First-principles data

Crystal & System & Method & Remark & Result \\
\hline
Na and In co-doped wurtzite ZnO (4.17% and 4.17% of cation sites, respectively) & zero stress, single Zn44Na2In2O48 SQS, lowest-energy unconstrained switching path found, 48 f.u. reversed & HSE06 on r2SCAN+rVV10 geometries & not checked against measurements & energy barrier to polarisation reversal, ΔEb 49.5 meV per formula unit \\
polar orthorhombic (Pca21) HfO2 with Mg on 3.12% of the cation sites, compensating vacancies on 1.56% of the O sites and uncompensated vacancies on 1.56% of the O sites & stress-free, one quasi-random Hf31MgO62 cell, lowest unconstrained path found for polarization reversal in 32 formula units & r2SCAN+rVV10 & not checked against measurements; may be too high; a path that begins at a vacancy wasn't tried & energy barrier to polarisation reversal, ΔEb 55.5 meV per formula unit \\
Y,H-codoped polar orthorhombic Hf0.5Zr0.5O2 (Pca2₁) with Y on 3.12% of cation sites and H on 1.56% of anion sites & fully relaxed at zero stress, one Zr16Hf15YO63H special quasirandom structure, uniform switching path that exchanges the polar and spacer layers & r²SCAN & not checked against measurements; another path to the same state is lower & energy barrier to polarisation reversal, ΔEb 72.1 meV per formula unit \\
Mg and Ti co-doped wurtzite AlN (16.7% and 16.7% of cation sites, respectively) & (0001) layer, -3% biaxial strain, one quasi-random Al32Mg8Ti8N48 structure, lowest polarization-inversion path found with no constraint on the path, 48 formula units & DFT-LDA & not checked against measurements & energy barrier to polarisation reversal, ΔEb 83.0 meV per formula unit \\
wurtzite Al0.75Sc0.25N doped with O (6.25% of anion sites), charge-compensated by cation vacancies (2.08% of cation sites) & film orientation (0001), biaxial strain -1%, one Al35Sc12N45O3 SQS, switching path: uniform, via layered hexagonal & GGA-PBEsol & not checked against measurements & energy barrier to polarisation reversal, ΔEb 308.8 meV per formula unit; energy offset of the reversed-polarization state from the starting state, without dopant migration 9.3 meV per formula unit \\
polar orthorhombic (Pca21) ZrO2 with La on 6.25% of the cation sites and compensating vacancies on 1.56% of the O sites & (001) film at +3% biaxial strain, one quasi-random Zr30La2O63 cell, uniform polarization reversal with oxygen crossing the cation planes, through Pbcm & HSE06 on r2SCAN+rVV10 geometries & not checked against measurements & energy barrier to polarisation reversal, ΔEb 187.3 meV per formula unit \\
Zn and Hf co-doped wurtzite GaN (16.7% and 16.7% of cation sites, respectively) & film orientation (0001), biaxial strain +2%, one Ga32Zn8Hf8N48 SQS, switching path: uniform, via layered hexagonal & DFT-LDA & not checked against measurements & energy barrier to polarisation reversal, ΔEb 280.3 meV per formula unit; energy offset of the reversed-polarization state from the starting state, without dopant migration -3.7 meV per formula unit; switched charge density along c divided by two (Ps) 115.4 μC cm⁻² \\
Pca2₁ ZrO2 with 6.25% Al on cation sites and compensating vacancies on 1.56% of O sites, dopants filling adjacent cation planes perpendicular to the b axis in turn & free of stress, Zr30Al2O63 per cell, easiest unconstrained route found for 180° polarization switching in 32 formula units & HSE06 on r2SCAN+rVV10 geometries & not checked against measurements & energy barrier to polarisation reversal, ΔEb 7.2 meV per formula unit \\
HfO2:Er (Pca2₁, 6.25% cation-site substitution, 1.56% of O sites vacant for charge balance) & ε = 0% (biaxial), (111) film, Hf30Er2O63 SQS supercell, uniform P reversal, spacer and polar layers trading places & HSE06 on r2SCAN+rVV10 geometries & not checked against measurements & energy barrier to polarisation reversal, ΔEb 62.1 meV per formula unit \\
polar orthorhombic ZrO2 (space group Pca2_1) with 6.25% of the cations replaced by Ca and 6.25% by Mo & zero stress, single Zr28Ca2Mo2O64 SQS, lowest-energy unconstrained switching path found, 32 f.u. reversed & GGA-PBEsol & not checked against measurements; the path passes a structure below both polar states; its saddle is one of uniform reversal & energy barrier to polarisation reversal, ΔEb 11.2 meV per formula unit \\
Hf0.5Zr0.5O2:Sr (Pca2₁, 3.12% cation-site substitution, 1.56% of O sites vacant for charge balance) & (111) epitaxial film, biaxial strain of +2%, alloy modelled by one Zr16Hf15SrO63 SQS, spatially uniform switching by oxygen transit through the metal planes, via Pbcm & HSE06 on r2SCAN+rVV10 geometries & not checked against measurements & energy barrier to polarisation reversal, ΔEb 179.3 meV per formula unit \\
HfO2:Sc (Pca2₁, 6.25% cation-site substitution, 1.56% of O sites vacant for charge balance) & (111) layer, +2% biaxial strain, one quasi-random Hf30Sc2O63 structure, lowest polarization-inversion path found with no constraint on the path, 32 formula units & r²SCAN & not checked against measurements; the path passes a structure below both polar states & energy barrier to polarisation reversal, ΔEb 23.6 meV per formula unit \\